Computed values

formula & space group & case & method & remark & ¹⁹⁹Hg isotropic hyperfine parameter a [MHz] & anisotropic ¹⁹⁹Hg hyperfine constant b (A∥ = a + 2b) [MHz] \\
\hline
periclase (MgO) & - & magnesium-site mercury (HgMg), charge +2, spin 1, about Oh symmetry, nucleus: Hg with 6 O at 2.15 to 2.16 Å, part of the defect and with the most spin & PBEsol on HSE06 geometries & the isotropic part lacks core polarization & -608 & 0.00 \\
4H-SiC & P6$_{3}$mc, no. 186 & silicon-site mercury (HgSi), 4H polytype, charge 0, spin 1, on the hexagonal site of Si, about Cs symmetry, nucleus: Hg with 4 C at 2.12 to 2.21 Å, part of the defect, 2.21 Å from the atom with the most spin & DD-PBE0 on HSE06 geometries & the isotropic part lacks core polarization & -775 & -90.4 \\
rutile SnO$_{2}$ & - & tin-site mercury (HgSn), charge 0, spin 1, about D2h symmetry, nucleus: Hg with 6 O at 2.13 to 2.17 Å, part of the defect and with the most spin & DD-PBE0 on HSE06 geometries & the isotropic part lacks core polarization & -1503 & -17.6 \\